First-principles data

crystal	space group	functional	formation enthalpy [eV per atom]
Nb5Se8 (niobium selenide)	C2/m, #12	r2SCAN+rVV10	-1.02
FeGaAl intermetallic	Pmmm, #47	r²SCAN	-0.17